Q: What does r2SCAN give for Ni4Mn3Al (Im-3m, no. 229)?
A: The cell volume per atom is 12.3 Å³/atom.